First-principles data

Compound & Symmetry & Case & Method & Remark & Result \\
\hline
α-cristobalite SiO2(101) with 4.9 single silanols per nm² & - & loss peak (mostly the umbrella of CH3 bonded to Si) in the infrared difference spectrum (after less before, reacting groups only, field normal to the surface, 20 cm-1 line width) of the step O-SiMe3* + SiH(NMe2)3 → O-SiH(NMe2)2* + SiMe3(NMe2) (earlier: SiMe3(NMe2) binds at O-H and loses NMe2 as HNMe2), 1.6 nm² cell & r2SCAN+rVV10 & such values missed their lab check in r2SCAN+rVV10; the product may have lower forms & harmonic vibrational frequency 1270 cm-1 \\
zincblende GaAs & F$\bar{4}$3m & As-Be pair (As$_\text{Ga}$–Be$_\text{Ga}$), charge 0, Cs symmetry, local vibrational mode: the 2nd highest of 3 & HSE06 at r2SCAN's lattice & - & harmonic mode frequency ω (64-site supercell, Brillouin zone sampled at one point) 488 cm-1 \\
wurtzite GaN & P6$_3$mc & Mn-Si pair (Mn$_\text{Ga}$–Si$_\text{Ga}$), charge 0, Cs symmetry, local vibrational mode: the 4th highest of 8, mainly a stretch of N-Si & r2SCAN & may lie within the host's longitudinal optical band & harmonic frequency 758 cm-1; wavenumber ν̃ in the harmonic approximation (Si-30 replacing Si-28 on the defect's Si site) 755 cm-1 \\
H/Si$_{0.75}$Ge$_{0.25}$(001)-(2×1) (covered except at the reacting site) & - & band of the antisymmetric Si-H stretch of SiH3 bonded to Si (4 modes per cell) at the reacting site after the step Si2H6(g) → SiH3* + SiH3* (at the two atoms of one dimer (bare Si and bare Si)), 2.4 nm² surface cell & PBEsol & the product may have lower forms & ω$_{harm}$ (intensity-weighted mean) 2142 cm-1 \\
amorphous InGaZnO$_4$ surface carrying 6.9 × 10¹⁴ OH/cm² & - & band of the Ga-O stretch of OH bonded to Ga and Mo (one mode per cell) at the reacting site before the step O-H* + O-MoO2Cl* → (O)2MoO2* + HCl (earlier: MoO2Cl2 binds at O-H and loses Cl as HCl), 1.2 nm² surface cell & rev-vdW-DF2 & such values missed their lab check in r2SCAN+rVV10; one small patch, and a learned potential made the glass & harmonic vibrational frequency 562 cm-1 \\
4H-SiC & - & As-Mg pair (As$_\text{Si}$–Mg$_\text{Si}$), 4H polytype, charge -1, C1 symmetry, local vibrational mode: the 4th highest of 5, mostly of atoms other than the defect's Mg, in a phonon gap & r2SCAN & its lab check passed, but had no case like this; the structure may be metastable in r2SCAN & harmonic frequency 705 cm-1; harmonic vibrational wavenumber after ²⁴Mg → ²⁶Mg substitution of the defect Mg atom 703 cm-1 \\
clean Al(111) & - & band of the skeletal bend at C bonded to O and Ru (mixed with the symmetric Ru-C stretch of C bonded to O and Ru; skeletal bend at Ru bonded to three Al and six C; the highest in wavenumber of 3 such; 2 modes per cell) at the reacting site after the step Ru(dmbd)(CO)3 → Ru(dmbd)(CO)2* + CO* (dmbd = 2,3-dimethylbutadiene), 1.1 nm² surface cell & rev-vdW-DF2 & such values missed their lab check in r2SCAN+rVV10; the product may have lower forms & ω$_{harm}$ (intensity-weighted mean) 511 cm-1 \\
unpassivated Ge(100) reconstructed into asymmetric dimers with p(2×2) periodicity & - & band of the Hf-N stretch of N bonded to two C, Ge and Hf (mixed with the skeletal bend at N bonded to two C, Ge and Hf; skeletal bend at Ge bonded to three Ge and N; one mode per cell) at the reacting site after the step Hf(NMe2)4 → Hf(NMe2)3* + NMe2*, 1.3 nm² surface cell & r2SCAN+rVV10 & the product may have lower forms & harmonic vibrational frequency 493 cm-1; harmonic frequency ω of the deuterated analog (D for H) 444 cm-1 \\